With r2SCAN+rVV10, we obtain for a surface O atom (bonded to 2 Hf, and to Si of the adsorbate; 1.3 Å below the adsorbate-free surface's top heavy atom) beside intact adsorbed SiMeCl3 on amorphous HfO₂ surface at a coverage of 6.7 OH per nm² (adsorbed at an areal density of 0.84/nm²) (remark: one small patch, and a learned potential made the glass; at best metastable, as a reacted form is lower; a bond of the surface opens) a shortest O–Hf bond length of 2.14 Å, a longest O–Hf bond length of 2.23 Å and an O–Si(ads) bond length of 1.64 Å.